Computed values

Crystal, Space group, System, Method, Remark, Result
tetragonal NbIr4Al5, "P4/mmm, No. 123", "(110) slab, film 6.3 angstroms in thickness", HSE06 hybrid DFT, doubtful: it includes the strain energy of another functional's geometry, surface formation energy 2.31 J/m²
orthorhombic La2Ni3AlGe4, "C222, No. 21", -, r2SCAN meta-GGA, -, D(E) averaged from about 0.4 eV below to about 0.4 eV above EF 0.407 states/eV per atom
orthorhombic Fe7Co, "Pmmm, No. 47", "neutral missing cobalt atom (v_Co), Co-rich case, periodic cell with 32 atoms", DFT (PBEsol), -, E_f 2.28 eV
monoclinic Au2Rh2Ge2Se5S3, "Cm, No. 8", -, MACE-MPA-0 (machine-learned potential), -, arithmetic mean of the Voigt and Reuss shear moduli 25.19 GPa; polycrystalline Young's modulus (Hill) 68.33 GPa; ω_max(Γ) of the simulation cell 324.6 1/cm; ΔH_mix relative to AuRhGeS4 (Imma) and AuRhGeSe4 (Imma) -3.586 meV/atom; polycrystalline Poisson's ratio ν (Hill average) 0.356; longitudinal wave speed cL in a polycrystal 4.018 km/s
monoclinic Pd3Ag2Hg2, "C2/c, No. 15", -, r2SCAN meta-GGA, -, Ag–neighbour distance averaged over the 12 closest atoms 2.909 Å; Hg–neighbour distance averaged over the 12 closest atoms 2.915 Å
tetragonal WCr3, "P4/mmm, No. 123", "neutral boron interstitial (B_i), supercell size: 32 atoms", DFT (PBEsol), -, D(E) averaged from about 0.4 eV below to about 0.4 eV above EF 0.766 states/eV per atom; net spin magnetization integrated over the cell 0.000 μ_B; largest atomic spin magnetic moment 0.000 μ_B
tetragonal TiPt8, "I4/mmm, No. 139", "lithium incorporated on the platinum sublattice (Li_Pt) (next to 11 Pt and 1 Ti), Li doping level: 12.5%", MS-PBEl, -, D(E) averaged from about 0.4 eV below to about 0.4 eV above EF 0.703 states/eV per atom
rhombohedral Nb3Mo4, "R-3, No. 148", "tungsten incorporated on the niobium sublattice (W_Nb), sublattice concentration 1/12", r2SCAN meta-GGA, -, D(E) averaged from about 0.4 eV below to about 0.4 eV above EF 0.561 states/eV per atom